Computed values

| crystal | space group | case | theory | result |
|---|---|---|---|---|
| Al2AsSb | P-4m2 | +2.4% biaxial strain in the (001) plane | r2SCAN meta-GGA | strain energy 9.097 meV per atom; average in-plane stress (tensile positive) 2.271 GPa |
| Sc2Se3 | Immm, orthorhombic | +0.5% uniaxial deformation along [010] | DFT (PBEsol) | strain energy 0.233 meV per atom; uniaxial normal stress (compression negative) 0.744 GPa |
| β-cristobalite SiO2 | I-42d | +4.5% shear strain between [110] and [001] | TPSS | strain energy 2.730 meV per atom; σ_shear 1.346 GPa |
| Na2LaBiTeS3 | Pm, monoclinic | +0.5% uniaxial deformation along [001] | DFT-LDA | strain energy 0.138 meV per atom; uniaxial normal stress (compression negative) 0.322 GPa |